DFT results

pair of neutral As and In atoms in vacuum, lowest electronic state found
functional: scalar-relativistic r2SCAN
E_HOMO at R = 0.3 Å: -2.73 eV
E_HOMO at R = 0.35 Å: -2.57 eV
E_HOMO at R = 0.4 Å: -2.78 eV
E_HOMO at R = 0.45 Å: -2.29 eV
E_HOMO at R = 0.5 Å: -2.06 eV
E_HOMO at R = 0.6 Å: -2.67 eV